Calculated properties

Task: estimate the r2SCAN with HSE06 band edges result for a vanadium vacancy (Vac<sub>V</sub>) in half-Heusler VRuSb (under the most favorable growth conditions for the defect).
Answer: formation energy with Fermi level in mid gap 1.98 eV

Task: estimate the r2SCAN with HSE06 band edges result for an oxygen vacancy (VO) in CaNb<sub>2</sub>O<sub>4</sub> [Pbcm, #57] (Wyckoff 4d, x = 0.49, y = 0.64, z = 0.25, most favourable chemical potentials for this defect).
Answer: formation energy with Fermi level in mid gap 1.19 eV

Task: estimate the r2SCAN+rVV10 with HSE06 band edges result for a magnesium substitutional on copper (MgCu) in AgCuCdGeSe<sub>4</sub> [I-4, #82] (under the most favorable growth conditions for the defect).
Answer: formation energy with Fermi level in mid gap 0.31 eV

Q: What does r2SCAN+rVV10 with HSE06 band edges give for F on Se's site in Mg2CdZnSe4 [I-42m] (in the growth that favours it most)?
A: The formation energy with Fermi level in mid gap is 1.18 eV.